{"formula": "amorphous InGaZnO4 generated with a cooling rate of 270 K/ps", "case": "In atom (bonded to 4 O; to 5 O without the defect; 2.65 Å from the defect) at an O vacancy (charge +2; the missing O was bonded to 2 In and 1 Ga; nearest metals In at 2.6 Å, In at 2.6 Å, Zn at 2.8 Å, In at 2.9 Å and Ga at 3.1 Å)", "xc": "r2SCAN meta-GGA", "remark": "not checked against measurements; a learned potential made the glass; without the cell's charged background, about 0.2 eV higher per unit of positive charge; with the core hole its sign may differ", "initial-state In 1s binding-energy shift (relative to its element's mean in the defect-free film) [eV]": 0.65, "initial-state In 1s binding-energy shift (relative to the same atom without the defect) [eV]": 0.50}